[r2SCAN meta-GGA] B2 Nb1 O6 Tl1 (space group Pna2_1): average Bader charge of Tl = 0.85 e, average Bader charge of Nb = 2.93 e, average Bader charge of B = 2.43 e, average Bader charge of O = -1.44 e
[r2SCAN meta-GGA] Ag2 Co1 S6 Ti2 (space group C2/m): average Bader charge of Ag = 0.42 e, average Bader charge of Co = 0.83 e, average Bader charge of Ti = 1.79 e, average Bader charge of S = -0.87 e
[r2SCAN meta-GGA] NaTlAs2O6 (space group C2/c): average Bader charge of Na = 0.91 e, average Bader charge of Tl = 0.84 e, average Bader charge of As = 2.76 e, average Bader charge of O = -1.21 e
[r2SCAN+rVV10] C9H9NNaO7PS (space group P-1): average Bader charge of Na = 0.90 e, average Bader charge of C = 0.60 e, average Bader charge of P = 3.44 e, average Bader charge of O = -1.34 e, average Bader charge of N = -1.28 e, average Bader charge of H = 0.08 e
[r2SCAN+U] Ba2 Co1 In1 O5 (space group P2_1): average Bader charge of Ba = 1.56 e, average Bader charge of Co = 1.55 e, average Bader charge of In = 1.84 e, average Bader charge of O = -1.30 e
[r2SCAN meta-GGA] Ca3 Ga4 In2 (space group C2/m): average Bader charge of Ca = 1.36 e, average Bader charge of In = -0.50 e, average Bader charge of Ga = -0.77 e
[r2SCAN meta-GGA] Cu5Zn (space group Cmmm): average Bader charge of Cu = -0.05 e, average Bader charge of Zn = 0.24 e
[r2SCAN meta-GGA] ordered Mg1.5Zn0.5In (space group P4/mmm): average Bader charge of Mg = 1.45 e, average Bader charge of Zn = -1.80 e, average Bader charge of In = -1.28 e
[r2SCAN meta-GGA] Hf8AgZn3 (space group P4/mmm): average Bader charge of Ag = -1.19 e, average Bader charge of Zn = -1.15 e
[r2SCAN meta-GGA] As5 La1 (space group P2_1/m): average Bader charge of La = 1.72 e, average Bader charge of As = -0.34 e
[r2SCAN+rVV10] Rb3LaCe2S6 (space group C2/m): average Bader charge of Rb = 0.80 e, average Bader charge of La = 1.92 e, average Bader charge of Ce = 1.89 e, average Bader charge of S = -1.35 e
[r2SCAN meta-GGA] Cu1 In4 Pd1 (space group P4/mmm): average Bader charge of Pd = -0.91 e, average Bader charge of Cu = -0.50 e, average Bader charge of In = 0.35 e
[r2SCAN meta-GGA] ordered Mg0.5Zn0.5In (space group R-3m): average Bader charge of Mg = 1.41 e, average Bader charge of Zn = -0.05 e, average Bader charge of In = -0.68 e
[r2SCAN meta-GGA] Cr3 Cu2 Mn1 Se8 (space group R-3m): average Bader charge of Cu = 0.50 e, average Bader charge of Mn = 1.17 e, average Bader charge of Cr = 1.25 e, average Bader charge of Se = -0.74 e
[r2SCAN meta-GGA] Ti3SnO8 (space group P2): average Bader charge of Ti = 2.37 e, average Bader charge of Sn = 2.62 e, average Bader charge of O = -1.22 e
[r2SCAN+rVV10] Ce1 K2 Sb1 Se4 (space group P2/m): average Bader charge of K = 0.80 e, average Bader charge of Ce = 1.80 e, average Bader charge of Sb = 1.08 e, average Bader charge of Se = -1.12 e
[r2SCAN+rVV10] Cd1 In2 Se1 Te3 (space group P1): average Bader charge of Cd = 0.62 e, average Bader charge of In = 0.89 e, average Bader charge of Te = -0.54 e, average Bader charge of Se = -0.77 e
[r2SCAN meta-GGA] Ga1 In5 La6 (space group Cmmm): average Bader charge of La = 1.19 e, average Bader charge of In = -1.17 e, average Bader charge of Ga = -1.29 e
[r2SCAN+rVV10] As1 Ba1 Sb1 (space group Amm2): average Bader charge of Ba = 1.30 e, average Bader charge of Sb = -0.52 e, average Bader charge of As = -0.79 e
[r2SCAN meta-GGA] Ag2 Mg3 Pd1 (space group P-3m1): average Bader charge of Mg = 1.57 e, average Bader charge of Pd = -1.86 e, average Bader charge of Ag = -1.42 e
[r2SCAN meta-GGA] CsK2In3F12 (space group R-3m): average Bader charge of Cs = 0.93 e, average Bader charge of K = 0.93 e, average Bader charge of In = 2.20 e, average Bader charge of F = -0.78 e
[r2SCAN meta-GGA] Al2 Mg1 Pd2 Sc1 (space group P-3m1): average Bader charge of Sc = 1.55 e, average Bader charge of Mg = 1.58 e, average Bader charge of Pd = -2.61 e, average Bader charge of Al = 1.04 e
[r2SCAN+rVV10] C7H17Br2MnNO4 (space group P2_1): average Bader charge of N = -1.08 e, average Bader charge of H = 0.17 e, average Bader charge of Mn = 1.49 e, average Bader charge of C = 0.45 e, average Bader charge of O = -1.25 e, average Bader charge of Br = -0.71 e
[r2SCAN meta-GGA] LuAlO3 (space group Cmcm): average Bader charge of Lu = 2.26 e, average Bader charge of Al = 2.56 e, average Bader charge of O = -1.61 e
[r2SCAN meta-GGA] Ir1 Li5 O6 (space group C2/m): average Bader charge of Li = 0.90 e, average Bader charge of Ir = 2.39 e, average Bader charge of O = -1.15 e
[r2SCAN meta-GGA] SrPtAl (space group P213): average Bader charge of Sr = 1.40 e, average Bader charge of Pt = -2.91 e, average Bader charge of Al = 1.51 e
[r2SCAN+U] Al1 Mg30 O32 Ti1 (space group P4/mmm): average Bader charge of Mg = 1.74 e, average Bader charge of Al = 2.58 e, average Bader charge of Ti = 0.93 e, average Bader charge of O = -1.74 e
[r2SCAN meta-GGA] Ir1 Mn1 Rh1 Ti1 (space group F-43m): average Bader charge of Ti = 1.59 e, average Bader charge of Mn = 0.82 e, average Bader charge of Rh = -0.89 e, average Bader charge of Ir = -1.52 e
[r2SCAN meta-GGA] Ag2 Cu2 Pd5 (space group P-1): average Bader charge of Pd = -0.14 e, average Bader charge of Cu = 0.26 e, average Bader charge of Ag = 0.09 e
[r2SCAN meta-GGA] B1 Cu1 Sc1 (space group Cmcm): average Bader charge of Sc = 1.59 e, average Bader charge of Cu = -0.54 e, average Bader charge of B = -1.05 e
[r2SCAN+rVV10] Ag2 P2 S6 Zn1 (space group C2/c): average Bader charge of Ag = 0.44 e, average Bader charge of Zn = 1.02 e, average Bader charge of P = 1.24 e, average Bader charge of S = -0.73 e
[r2SCAN+rVV10] C2H7NaO4S2 (space group Pna2_1): average Bader charge of Na = 0.90 e, average Bader charge of H = 0.22 e, average Bader charge of C = -0.10 e, average Bader charge of O = -1.38 e, average Bader charge of S = 1.66 e